Task: estimate the r2SCAN+rVV10 result for tungsten disulphide (No. 187).
Answer: electron eff. mass (ab plane) 0.62 m_0 and electron effective mass m_e* along the c direction 0.72 m_0

Task: estimate the r2SCAN+rVV10 result for C8H12CuN6O6 (No. 2).
Answer: effective electron mass at 8° to the a direction 15 m_0 and effective electron mass at 18° to the [01−1] direction 42 m_0

Task: estimate the r2SCAN+U result for Tl2U3SbO12 (C2/m).
Answer: m_e* along b 14 m_0 and effective electron mass at 6° to the c direction 46 m_0

Q: What does DFT-r2SCAN give for Li2CuAsO4 (Pmn21)?
A: The electron effective mass along a is 0.39 m_0, the electron effective mass m_e* along the c direction is 0.62 m_0 and the m_e* along b is 0.65 m_0.

Task: estimate the r2SCAN+rVV10 result for RbZnP (No. 187).
Answer: electron eff. mass (ab plane) 0.20 m_0 and electron effective mass m_e* along the c direction 0.26 m_0

Q: What does r2SCAN+rVV10 give for HfHSBr (R3m)?
A: The electron eff. mass (ab plane) is 1.4 m_0 and the electron effective mass m_e* along the c direction is 0.55 m_0.

Task: estimate the r2SCAN+U result for NaMn2CrCl8 (No. 10).
Answer: effective electron mass at 2° to the [10−1] direction 0.49 m_0, effective electron mass m*_e (∥ [101]) 3.8 m_0 and m_e* along b 10 m_0

Task: estimate the r2SCAN+rVV10 result for RbCuBr2F (P21/m).
Answer: m_e* along b 2.3 m_0, effective electron mass at 4° to the [10−1] direction 33 m_0 and effective electron mass at 11° to the [101] direction 45 m_0